First-principles data

trigonal Ga2SbSe [P-3m1, No. 164]
functional: optB88-vdW
theoretical E_gap: 0.00 eV

monoclinic Na2Ti4O9 [P2_1/m, No. 11]
functional: DFT-HSE06
theoretical E_gap: 4.88 eV

tetragonal Sc2HfN3(111) [P4/nmm, No. 129]
functional: DFT-r2SCAN
workfunction: 2.29 eV

monoclinic Ag17Bi [C2/m, No. 12]
functional: DFT-r2SCAN
theoretical E_gap: 0.00 eV